Computed values

Ga₂Ru₂Mg (space group P4/mbm, #127) was studied in r2SCAN meta-GGA, where its quadrupole coupling size (Ru) equals 22.5 MHz, its highest NQR line (Ru) equals 6.19 MHz, its field gradient Vzz (Ga) equals 2.00 ×10²¹ V/m², its field gradient's asymmetry (Ga) equals 0.09, its quadrupole coupling size (Ga) equals 8.29 MHz and its highest NQR line (Ga) equals 4.15 MHz.
Within r2SCAN meta-GGA, ZrCu2Ga3 (space group Cmmm) is found to have an absorption of a small sphere in water (400 to 700 nm) of 12 μm²/μm³ and an absorption of a small sphere in water (700 to 1350 nm) of 6.1 μm²/μm³.
Within r2SCAN meta-GGA, Ag₂GeF₆ (space group P2₁/c, #14) is found to have a calculated least direct gap of 2.42 eV.
monoclinic TiLi₂O₃ was studied in GW (G₀W₀@r2SCAN), where its calculated least direct gap equals 5.53 eV, its quasiparticle weight at valence top equals 0.75 and its quasiparticle weight at conduction bottom equals 0.75.
FeLi₆Br₈ (space group I4/mmm, #139) was studied in HSE06 hybrid DFT, where its calculated least direct gap equals 3.88 eV.
Within r2SCAN meta-GGA, Y₁₁Gd₅O₂₄ (space group P1, #1) is found to have an other spins edge below the valence band top of 0.08 eV and an other spins edge above the conduction band bottom of 0.02 eV.
Rh₂Ni₅Co (space group Pbam, #55) was studied in r2SCAN meta-GGA, where its formation energy equals 0.00 eV per atom.
C8H8O3 (space group P-1) was studied in r2SCAN+rVV10, where its energy above hull equals 148 meV/atom, its cohesive energy equals 5.07 eV/atom and its density equals 1.52 g/cm³.
Within r2SCAN+rVV10, Ce₂K₂S₅ (space group Cmce, #64) is found to have a bulk over shear modulus of 2.07, a longitudinal sound speed of 4.47 km/s, a transverse sound speed of 2.43 km/s, a mean sound speed of 2.71 km/s, a Debye temperature of 276 K and a minimum lattice thermal conductivity of 0.61 W/(m K).
CrBi₂K₃Se₆ (space group C2/m, #12) was studied in r2SCAN+rVV10, where its hole mass (along b) equals 0.81 m_e and its hole mass (along a) equals 1.2 m_e.
Within r2SCAN meta-GGA, CaPd8 (space group I4/mmm) is found to have an absorption of a small sphere in water (400 to 700 nm) of 21 μm²/μm³ and an absorption of a small sphere in water (700 to 1350 nm) of 4.4 μm²/μm³.
RuAcNaH₆ (space group P3m1, #156) was studied in r2SCAN meta-GGA, where its mean Bader charge (Na) equals 0.84 e, its mean Bader charge (Ac) equals 2.03 e, its mean Bader charge (Ru) equals 0.17 e and its mean Bader charge (H) equals -0.51 e.
GaAg₂BaF₈ (space group P1̄, #2) was studied in r2SCAN meta-GGA, where its elastic constant (C11) equals 74.1 GPa, its elastic constant (C12) equals 37.0 GPa, its elastic constant (C13) equals 44.4 GPa, its elastic constant (C22) equals 67.2 GPa, its elastic constant (C23) equals 24.4 GPa and its elastic constant (C33) equals 93.8 GPa.
Within r2SCAN+U, Fe₂Cs₇O₈ (space group P2₁/c, #14) is found to have a hole mass (along b) of 10 m_e.
C₁₆H₁₇NO₄ (space group P2₁, #4) was studied in r2SCAN+rVV10, where its mean Bader basin volume (C) equals 9.3 Å³, its mean Bader basin volume (H) equals 6.0 Å³, its mean Bader basin volume (O) equals 15.8 Å³ and its mean Bader basin volume (N) equals 12.9 Å³.
Within HSE06 hybrid DFT, PdCaBa₂O₆ (space group Fm3̄m, #225) is found to have a calculated least direct gap of 0.27 eV.
Within r2SCAN meta-GGA, Tl2CeUO6 (space group Fm-3m) is found to have an energy above hull of 53 meV/atom, a cohesive energy of 5.72 eV/atom, a density of 8.90 g/cm³ and a formation energy with spin-orbit coupling of -2.645 eV/atom.
Within HSE06 hybrid DFT, Zn₃TeO₆ (space group R3̄, #148) is found to have a calculated band gap of 3.33 eV.
Within HSE06 hybrid DFT, PmNdK₂S₄ (space group P2/m, #10) (remark: 4f levels left out) is found to have a calculated least direct gap of 3.12 eV.
AlCuTi (space group Amm2, #38) was studied in r2SCAN meta-GGA, where its nearest neighbours (Cu–Cu) equals 2.39 Å, its nearest neighbours (Cu–Al) equals 2.42 Å and its nearest neighbours (Ti–Cu) equals 2.84 Å.
Within r2SCAN+rVV10, CdCs₃Ge₂Br₉ (space group P3̄m1, #164) is found to have a calculated least direct gap of 1.71 eV.
ScGa2Al3 (space group C2/c) was studied in r2SCAN meta-GGA, where its states at the Fermi level equals 0.38 per eV per atom.
Within HSE06 hybrid DFT, HfCuTlSeS₂ (space group Cmcm, #63) is found to have a calculated band gap of 1.34 eV.
SnCuLi₂ (space group F4̄3m, #216) was studied in r2SCAN meta-GGA, where its states at Fermi level with spin-orbit coupling equals 0.25 per eV per atom.